First-principles data

When conversion of the ring species cyclo[C(C)CHCHCHCH]* to cyclo[C(C)CCHCHCH]* with release of H* onto Ru(0001) is calculated with optB88-vdW//rev-vdW-DF2 (remark: the same calculation in rev-vdW-DF2 missed its lab check), the forward barrier Ea,fwd, referenced to the adsorbed reactant is 0.91 eV.
We ran optB88-vdW//rev-vdW-DF2 on the reaction Mo(PF2)2(PF3)2* → Mo(PF2)2(PF3)* + PF3* on Mo(110) (remark: the same calculation in rev-vdW-DF2 missed its lab check; only an estimate, as no saddle converged) and found that its forward barrier Ea,fwd, referenced to the adsorbed reactant is 0.68 eV.